Computed values

1. hexagonal CuScSi (space group No. 189), As replacing Si (next to 6 Cu and 3 Sc), on 1 of 9 sublattice sites: PBE a 6.448 Å, c lattice constant 3.953 Å, mean distance between the dopant and its 9 nearest neighbours 2.656 Å, lattice volume change on a per-atom basis 0.821 %
2. InNb2C MAX phase (space group No. 194): PBE a 3.187 Å, c lattice constant 14.46 Å; vs experiment: a = 3.17, c = 14.37 Å
3. Hf2ZrSeS5, sheet: PBEsol a 6.280 Å, b 10.88 Å, thickness between the outermost atoms 3.063 Å
4. γ-HMnO2 (space group P21/c), F substituting for O (3-fold site), 1 in 16: r2SCAN a 5.335 Å, b 5.261 Å, c lattice constant 5.367 Å, mean shortest interatomic distance from the doping site 1.646 Å, lattice volume change on a per-atom basis 1.781 %
5. GeBi2Te4 (space group R-3m): rev-vdW-DF2 a 4.360 Å, c lattice constant 41.44 Å; vs experiment: a = 4.322 Å (trigonal)
6. Al3AsP2 (space group P3m1), Te substituting for P (site 1 of 2), 1 in 18: r2SCAN a 3.932 Å, c lattice constant 9.625 Å, mean distance between the dopant and its 4 nearest neighbours 2.666 Å, lattice volume change on a per-atom basis 1.024 %
7. rhombohedral Ge (space group No. 166), biaxially strained by +1.6% in the (111) plane: PBE a 4.141 Å, c lattice constant 9.926 Å
8. monoclinic Al2GaPAs2 (space group No. 8): r2SCAN a 13.14 Å, b 3.967 Å, c lattice constant 5.601 Å
9. cubic CoMoTa2 (space group No. 225): PBEsol a 6.240 Å, crystal density 14.13 g/cm³, ⟨dNN⟩ 2.702 Å, shortest interatomic contact 2.702 Å
10. Na2MoO4 (space group Fd-3m), Ta substituting for Mo, 1 in 4: r2SCAN a 9.104 Å, mean distance between the dopant and its 4 nearest neighbours 1.856 Å, lattice volume change on a per-atom basis 1.216 %
11. trigonal NbHfS4 (space group No. 164), N replacing S (next to 3 Hf), 6.25% N substitution: r²SCAN+D3(BJ) a 3.472 Å, c lattice constant 11.55 Å, mean distance between the dopant and its 3 nearest neighbours 2.035 Å, lattice volume change on a per-atom basis -3.136 %
12. hexagonal CdPbSSe (space group No. 186): r2SCAN a 4.139 Å, c lattice constant 15.55 Å, crystal density 6.197 g/cm³, ⟨dNN⟩ 2.669 Å, shortest interatomic contact 2.563 Å